DFT results

crystal & space group & method & result \\
\hline
BiRuTe & P21/c & r2SCAN & n-type DOS effective mass 1.9 m0; 300 K effective density of conduction-band states N$_{C}$ 6.6e+19 cm^-3; energy difference between the first and second conduction bands 0.00 eV; effective mass (holes) 0.56 m0; m*$_{DOS}$,h 0.86 m0; effective density of states in the valence band at 300 K 2e+19 cm^-3 \\
orthorhombic LiAg$_{2}$CuCl$_{4}$ & Pmn2$_{1}$ & r2SCAN & n-type DOS effective mass 0.38 m0; 300 K effective density of conduction-band states N$_{C}$ 5.9e+18 cm^-3; energy difference between the first and second conduction bands 1.96 eV; effective mass (holes) 9.6 m0; m*$_{DOS}$,h 8.9 m0; effective density of states in the valence band at 300 K 6.6e+20 cm^-3 \\
trigonal Eu$_{2}$SF$_{2}$ & P$\bar{3}$m1 & r2SCAN & n-type DOS effective mass 1.2 m0; 300 K effective density of conduction-band states N$_{C}$ 3.2e+19 cm^-3; CB1–CB2 separation within the CBM spin channel 1.83 eV; energy of the opposite-spin conduction band minimum above the CBM 0.39 eV; effective mass (holes) 28 m0; m*$_{DOS}$,h 22 m0 \\
triclinic C$_{14}$H$_{12}$ClNO$_{3}$ & P$\bar{1}$ & r²SCAN+rVV10 & n-type DOS effective mass 8.1 m0; 300 K effective density of conduction-band states N$_{C}$ 5.8e+20 cm^-3; energy difference between the first and second conduction bands 0.15 eV; effective mass (holes) 7.4 m0; m*$_{DOS}$,h 11 m0; effective density of states in the valence band at 300 K 8.9e+20 cm^-3 \\
cubic Cs$_{2}$ZnGeCl$_{6}$ & Fm$\bar{3}$m & r²SCAN+rVV10 & n-type DOS effective mass 0.80 m0; 300 K effective density of conduction-band states N$_{C}$ 1.8e+19 cm^-3; energy difference between the first and second conduction bands 2.48 eV; effective mass (holes) 0.68 m0; m*$_{DOS}$,h 2.4 m0; effective density of states in the valence band at 300 K 9.5e+19 cm^-3 \\
monoclinic K$_{2}$CoCl$_{2}$F$_{2}$ & C2/m & r²SCAN+U & n-type DOS effective mass 19 m0; 300 K effective density of conduction-band states N$_{C}$ 2.1e+21 cm^-3; CB1–CB2 separation within the CBM spin channel 0.55 eV; energy of the opposite-spin conduction band minimum above the CBM 1.36 eV; effective mass (holes) 21 m0; m*$_{DOS}$,h 11 m0 \\
LiPuOSe & P4/nmm & r2SCAN & n-type DOS effective mass 3.5 m0; 300 K effective density of conduction-band states N$_{C}$ 1.7e+20 cm^-3; CB1–CB2 separation within the CBM spin channel 0.00 eV; energy of the opposite-spin conduction band minimum above the CBM 1.30 eV; effective mass (holes) 9.0 m0; m*$_{DOS}$,h 7.9 m0 \\
SrAgScF6 & P-31c & r2SCAN & n-type DOS effective mass 0.65 m0; 300 K effective density of conduction-band states N$_{C}$ 1.3e+19 cm^-3; energy difference between the first and second conduction bands 0.91 eV; VB1–VB2 splitting 0.00 eV \\